Computed values

* I atom transfer from adsorbed SiF3I to the Si-terminated Mo5Si3(110) surface, leaving SiF3*: r²SCAN+rVV10//rev-vdW-DF2 (remark: the same calculation in rev-vdW-DF2 missed its lab check) activation barrier from the adsorbed reactant 0.22 eV, energy of the transition state relative to the gas-phase reactant -0.20 eV
* reaction Rh(cod)(Cp)* → Rh(cyclo[CH2CH2CHCHCH2CHCHCH])(Cp)* + H* on Rh(211) precovered with 7.9 NH per nm², 1.78 nm² cell, cod: 1,5-cyclooctadiene: rev-vdW-DF2 (remark: this method missed its lab check on clean surfaces' barriers) activation barrier from the adsorbed reactant 1.24 eV
* interstitial H in amorphous Sn-Zn-O with an Sn/Zn atomic ratio of 1/1, S6 (155-atom structural model): HSE06 + transition-state theory with r²SCAN prefactors (remark: a learned potential made the glass; the activation energy is too high, to judge by measurements on In-Ga-Zn oxides) log10 of the defect's diffusivity in cm²/s (charge +1, at 100 °C) -16.5, log10 of the defect's diffusivity in cm²/s (charge +1, at 200 °C) -13.2, log10 of the defect's diffusivity in cm²/s (charge +1, at 300 °C) -11.1, log10 of the defect's diffusivity in cm²/s (charge +1, at 400 °C) -9.7
* hydroxylated α-cristobalite SiO2(101) (single silanols, 4.9 OH/nm²), band of the bend of OH bonded to Si (the higher in wavenumber of 2 such; one mode per cell) at the reacting site after the step O-HfBr3* + NH3 → O-HfBr2(NH2)* + HBr (earlier: HfBr4 binds at O-H and loses Br as HBr), slab model with a cell area of 1.6 nm²: r²SCAN+rVV10 (remark: not checked against measurements; the product may have lower forms) infrared intensity (per cell, field normal to the surface) 19 km/mol